Simulation summary

Sc3MgAg2 (space group P4/mmm) was studied in DFT-r2SCAN, where its ρ × λ parallel to the c axis equals 14.01 10⁻¹⁶ Ω m².
SrRuGe3 (space group I4mm, tetragonal) was studied in DFT-PBEsol, where its ρ × λ parallel to the c axis equals 18.03 10⁻¹⁶ Ω m².
Within DFT-r2SCAN, Zn2InAl2 (space group I4/mmm, tetragonal) is found to have a ρ × λ parallel to the c axis of 21.07 10⁻¹⁶ Ω m².
Within DFT-PBEsol, PdNiAgSn (space group I-4m2, tetragonal) is found to have a ρ × λ parallel to the c axis of 7.775 10⁻¹⁶ Ω m².
ScAlB4 (space group P6/mmm, hexagonal) ((1+1) SL) was studied in DFT-r2SCAN, where its ρ × λ parallel to the c axis equals 8.067 10⁻¹⁶ Ω m².
Within DFT-PBEsol, LaNiCuSi2 (space group I-4m2) is found to have a ρ × λ parallel to the c axis of 9.579 10⁻¹⁶ Ω m².
Within DFT-r2SCAN, HfAgIn (space group P63/mmc, hexagonal) (keeping the HfPdIn lattice) is found to have a ρ × λ parallel to the c axis of 4.989 10⁻¹⁶ Ω m².
LaNi2Mg (space group R-3m, rhombohedral) (keeping the LaNi2In lattice) was studied in DFT-PBEsol, where its ρ × λ parallel to the c axis equals 23.47 10⁻¹⁶ Ω m².
Ti2RuAgAl2 (space group P-6m2, hexagonal) was studied in DFT-r2SCAN, where its ρ × λ parallel to the c axis equals 11.47 10⁻¹⁶ Ω m².
La3SnC (space group I4mm, tetragonal) was studied in DFT-PBEsol, where its ρ × λ parallel to the c axis equals 21.34 10⁻¹⁶ Ω m².
Within DFT-r2SCAN, AgAuIn4 (space group P4/mmm, tetragonal) is found to have a ρ × λ parallel to the c axis of 11.36 10⁻¹⁶ Ω m².
AgAl4 (space group R-3m, rhombohedral) was studied in DFT-r2SCAN, where its ρ × λ parallel to the c axis equals 8.692 10⁻¹⁶ Ω m².